* a-InGaZnO4 model prepared by cooling at 3 K/ps, Ga atom (bonded to 4 O; 3.76 Å from the defect) at an O vacancy (charge 0; the missing O was bonded to 2 In, 1 Ga and 1 Zn; nearest metals Zn at 1.5 Å, In at 1.9 Å, Ga at 2.1 Å, In at 3.0 Å and Ga at 3.6 Å): r2SCAN meta-GGA (remark: not checked against measurements; a learned potential made the glass; includes a lasting rearrangement of the glass; with the core hole its sign may differ) initial-state Ga 1s core-level binding energy shift relative to the Ga average in the defect-free film -0.06 eV, initial-state Ga 1s core-level binding energy shift relative to the same atom in the defect-free structure -0.15 eV